Computed values

- layered hexagonal (held flat) AlN with Ca on 8.33% of the cation sites and Si on 8.33% of the cation sites, clamped to the wurtzite phase's (0001) plane at +3% biaxial strain, one quasi-random Al40Ca4Si4N48 cell: HSE06 on r²SCAN+rVV10 geometries (remark: this method missed its lab check) calculated band gap Eg (counting any defect levels) 4.22 eV
- aqueous [Zn(C3H5NO2S)(H2O)2], distorted trigonal bipyramidal, singlet, ligand bound by 1 amine N, 1 carboxyl O and 1 thiol S; ligand, in any protonation state: L-cysteinate: B3LYP-D4/C-PCM with no outer waters Zn–O(carboxyl) distance 2.141 Å, Zn–N coordination bond length for the ligand's amine group 2.160 Å, bond length from Zn to the ligand's thiol S 2.318 Å, shortest Zn–O(water) distance 2.110 Å, largest Zn–Ow bond distance 2.137 Å
- elementary step Mo(CO)2* → Mo(CO)* + CO* on Mo(321) at an N precoverage of 10.8 nm⁻², 1.11 nm² surface supercell: harmonic transition-state theory on r²SCAN+rVV10//rev-vdW-DF2 (remark: the same calculation in rev-vdW-DF2 missed its lab check on clean surfaces' barriers; the surface itself rearranges; the layer rearranges into a lower form than its reference; the layer has a lower arrangement that the search missed; the layer rearranges into a higher form than its reference, and a lower one may exist; the search may have missed a lower arrangement of the layer; only an estimate, as no saddle converged) log₁₀(k_−1/s⁻¹), reverse step, per site with θ = 1 for each reacting adsorbate, T = 300 °C 1.8
- amorphous indium gallium zinc oxide with an atomic ratio of In:Ga:Zn = 1:4:1, Zn atom (neighbours O at 1.89, 1.94, 2.07 and 2.14 Å; nearest metal Ga at 2.76 Å; 2.69 Å from the defect) at an O vacancy holding two H (charge +1; as two H on metals; the missing O was bonded to 3 Ga and 1 Zn; nearest metals Ga at 1.8 Å, Ga at 2.0 Å, Ga at 2.4 Å, Zn at 2.5 Å and Ga at 3.5 Å): r2SCAN (remark: a learned potential made the glass; the structure isn't a minimum in HSE06; this form is never the stable one in HSE06) s-like net spin within the atom's PAW radius -0.002 electrons, atomic p spin population (PAW sphere) -0.002 electrons, d-orbital spin population in the atom's PAW sphere 0.001 electrons
- bare Cu(111), reaction Ru(dmbd)(CO)3 → Ru(dmbd)(CO)2* + CO* (Ru(dmbd)(CO)3 = tricarbonyl(2,3-dimethylbutadiene)ruthenium) at a full inhibitor layer of ethanol (bound by EtOH → C2H5O* + ½ H2; 4.7 per nm²), 1.48 nm² cell: optB88-vdW//r²SCAN+rVV10 (remark: not checked against measurements; from a constrained structure, not a true saddle; the inhibitors move aside, over an unknown barrier) apparent activation energy relative to the separated reactants 0.48 eV, activation energy from the adsorbed state 1.11 eV
- 16-formula-unit anatase TiO2 cell containing 1 substitutional Sr_Ti and 2 interstitial H_i, lowest in energy of the arrangements tried, relaxed to σij = 0, C2 space group, ideal anatase frame with a ≤ b, one domain, fixed-strain response at 0 K: LDA (remark: the same calculation in r2SCAN+rVV10 missed its lab check) εr along b between E = −1 and +1 MV/cm 39.2, induced polarization along b at 1 MV/cm (stiffer sense) 3.37 μC cm⁻², stored energy density ∫E dP from 0 to 1 MV/cm along b, on the stiffer side of the P–E curve 1.67 J/cm³, b-axis polarization induced by a 1 MV/cm field of the softer polarity 3.40 μC cm⁻², ESD at 1 MV/cm along b (softer bias polarity) 1.70 J/cm³
- a-Al2O3 with a surface OH coverage of 7.2 per nm², dicarbonyl(methylcyclopentadienyl)(nitrosyl)molybdenum adsorbed on a full inhibitor layer of (dimethylamino)trimethylsilane (bound by SiMe3(NMe2) + H* → SiC3H9* + C2H7N; 2.7 per nm²), less one molecule per cell,, 1.11 nm² surface unit cell: ωB97M-V//r²SCAN+rVV10 (remark: not checked against measurements; one patch of a glass that a learned potential made; the slab has a lower form) molecular adsorption energy (negative if bound) -1.07 eV
- low-density amorphous InGaZnO4 (5.24 g/cm³), metal with a share of the trapped electrons at an O vacancy holding one H (charge -1; with two electrons trapped on metals): LAK ΔSCF on r²SCAN geometries (remark: not checked against measurements; a learned potential made the glass; without the cell's charged background, about 0.2 eV higher per unit of positive charge; some sites may ionize in a larger cell; most sites are probably less stable than at charge +1) average Ga 2p binding energy shift for 7 sites occupied by Ga, with respect to the Ga average in the defect-free film -0.54 eV, lowest Ga 2p binding energy shift among 7 Ga sites with respect to the Ga average in the defect-free film -0.83 eV, highest Ga 2p core-level shift among 7 Ga sites, relative to the mean Ga 2p binding energy of the defect-free film -0.04 eV, average Zn 2p binding energy shift for 8 sites occupied by Zn, with respect to the Zn average in the defect-free film 0.03 eV, lowest Zn 2p binding energy shift among 8 Zn sites with respect to the Zn average in the defect-free film -0.50 eV, highest Zn 2p core-level shift among 8 Zn sites, relative to the mean Zn 2p binding energy of the defect-free film 0.62 eV